[r2SCAN+rVV10] LiInGe2Se4 (space group C2/m): lowest optical vibration = 37 cm⁻¹, highest vibration at Γ, with the longitudinal shift = 258 cm⁻¹
[r2SCAN+rVV10] tetragonal Al2TlNaSe4 (space group I422): lowest optical vibration = 27 cm⁻¹, highest vibration at Γ, with the longitudinal shift = 409 cm⁻¹, frequency of Na in step with its own copies = 97 cm⁻¹
[r2SCAN+rVV10] monoclinic ZrBr4 (space group P21/c): lowest optical vibration = 30 cm⁻¹, highest vibration at Γ, with the longitudinal shift = 324 cm⁻¹
[r2SCAN+rVV10] orthorhombic GeICl (space group Pnma): lowest optical vibration = 29 cm⁻¹, highest vibration at Γ, with the longitudinal shift = 316 cm⁻¹
[r2SCAN+rVV10] rhombohedral SnBi2Te4 (space group R-3m): lowest optical vibration = 29 cm⁻¹, highest vibration at Γ, with the longitudinal shift = 143 cm⁻¹
[r2SCAN+rVV10] monoclinic CsC2O2 (space group C2/m): lowest optical vibration = 60 cm⁻¹, highest vibration at Γ, with the longitudinal shift = 1788 cm⁻¹, total width of the hyperbolic ranges = 203 cm⁻¹, lowest polar vibration = 92 cm⁻¹
[r2SCAN+rVV10] triclinic ZnLiBO3 (space group P-1): lowest optical vibration = 85 cm⁻¹, highest vibration at Γ, with the longitudinal shift = 1420 cm⁻¹, total width of the hyperbolic ranges = 606 cm⁻¹
[r2SCAN+rVV10] monoclinic Bi4Mg4CaBa (space group P2/m): lowest optical vibration = 50 cm⁻¹, highest vibration at Γ, with the longitudinal shift = 257 cm⁻¹, frequency of Ca in step with its own copies = 129 cm⁻¹
[r2SCAN+rVV10] Ra2LaI2Br5 (space group P21/m): lowest optical vibration = 25 cm⁻¹, top vibration frequency = 157 cm⁻¹
[r2SCAN+rVV10] orthorhombic LiSCN (space group Pnma): lowest optical vibration = 63 cm⁻¹, highest vibration at Γ, with the longitudinal shift = 2136 cm⁻¹, total width of the hyperbolic ranges = 290 cm⁻¹, lowest polar vibration = 190 cm⁻¹
[r2SCAN+rVV10] monoclinic Pb3Sb2Te6 (space group P2/m): lowest optical vibration = 31 cm⁻¹, highest vibration at Γ, with the longitudinal shift = 147 cm⁻¹
[r²SCAN] NaNbO3 (space group Pnma): lowest optical vibration = -72 cm⁻¹